First-principles data

MgSc$_2$Pd$_3$ (space group P4/mmm, no. 123) by MACE-MPA-0 (machine-learned potential) -> lowest zone-center optical phonon frequency (negative if imaginary) 77.19 cm⁻¹
CdHgZn$_2$Te$_4$ (space group I$\bar{4}$, no. 82) by Stillinger-Weber (force field) -> lowest zone-center optical phonon frequency (negative if imaginary) 68.68 cm⁻¹